DFT results

Within HSE06@PBE, ordered GaSe0.625S0.375 in No. 156 (-0.5% isotropic strain within the (0001) plane) is found to have a calculated E_gap of 2.04 eV.
NaCl-type strontia was studied in DFT-HSE06, where its calculated E_gap equals 4.77 eV. Measurements on SrO (Fm-3m) find a band gap of 6.0 eV (NaCl type, approximate).
Within DFT-PBEsol, Mg4GeBr4 in P-43m is found to have a calculated E_gap of 0.62 eV.
ZrSiC2 in R3m was studied in PBE0, where its calculated E_gap equals 2.37 eV.
YTaO4 (yttrium orthotantalate) in No. 119 was studied in GW (G0W0@PBE), where its calculated E_gap equals 4.16 eV. In the lab, YTaO4 (phase not stated) shows an optical gap of 5.0 eV (luminescence excitation spectrum).
Ge2SiC in Pmm2 (-2% uniaxial strain along [010]) was studied in DFT-PBE, where its calculated E_gap equals 0.00 eV.
ReAg in Pm-3m was studied in DFT-r2SCAN, where its calculated E_gap equals 0.00 eV.
SnGe4SeTe4 in Cm was studied in DFT (LDA), where its calculated E_gap equals 0.33 eV.